Simulation summary

r2SCAN+rVV10 gives ordered ZrSe0.5S1.5 in Pmn21 a one-dimensional rms displacement of Zr atoms at 298 K of 0.100 Å, a one-dimensional rms displacement of Se atoms at 298 K of 0.092 Å and a one-dimensional rms displacement of S atoms at 298 K of 0.092 Å.
r2SCAN gives CaH4P2O8 in P-1 an E_above_hull of 0.0 meV atom⁻¹, an E_coh of 4.81 eV atom⁻¹ and a density ρ of 2.59 g cm⁻³. When it is measured, the density is 2.546 g/cm³ (triclinic, 289 K).
r2SCAN predicts that Pb5Zr3Ti2O15 in Cmm2 has an isotropic average of the electronic dielectric tensor of 5.76.
r2SCAN with spin–orbit coupling predicts that CB electrons in HgOHF in P212121 has a maximum power factor per unit relaxation time (PF/τ) at 300 K of 3.4 ×10¹⁰ W/(m K² s), a maximum power factor per unit relaxation time (PF/τ) at 600 K of 9.5 ×10¹⁰ W/(m K² s) and a maximum power factor per unit relaxation time (PF/τ) at 900 K of 17 ×10¹⁰ W/(m K² s).
r2SCAN with spin–orbit coupling predicts that hole carriers in ZnBeSe2 (zinc beryllium selenide) in Pna21 has a Seebeck coefficient at 900 K and a carrier concentration of 1e+18 cm⁻³ of 652 μV/K, a Seebeck coefficient at 900 K and a carrier concentration of 1e+19 cm⁻³ of 455 μV/K, a Seebeck coefficient at 900 K and a carrier concentration of 1e+20 cm⁻³ of 265 μV/K and a Seebeck coefficient at 900 K and a carrier concentration of 1e+21 cm⁻³ of 111 μV/K.
r2SCAN+rVV10 gives ZnIn2SnSb4 (zinc indium tin antimonide) in I-42m (for T = 600 K) a lattice component of thermal conductivity (κ_l) of 4.7 W/mK, a lattice thermal conductivity without isotope scattering of 4.7 W/mK, a lattice thermal conductivity of a polycrystal with 100 nm grains of 2.5 W/mK, a lattice contribution to the thermal diffusivity of 3.7 mm²/s, an isochoric heat capacity per unit volume of 1.25 MJ/(m³ K) and a heat-capacity-weighted anharmonic linewidth (% of frequency) of 2.3.
r2SCAN with spin–orbit coupling predicts that electrons in LuAlO3 in Pnma has a maximum power factor per unit relaxation time (PF/τ) at 300 K of 8.6 ×10¹⁰ W/(m K² s), a maximum power factor per unit relaxation time (PF/τ) at 600 K of 21 ×10¹⁰ W/(m K² s) and a maximum power factor per unit relaxation time (PF/τ) at 900 K of 33 ×10¹⁰ W/(m K² s).
r2SCAN+rVV10 predicts that ZnCaSrSbP in Cmc21 (for T = 600 K) has a phonon frequency at which cumulative κ_lat reaches 50% of the total of 38 1/cm and a phonon frequency at which cumulative κ_lat reaches 90% of the total of 130 1/cm.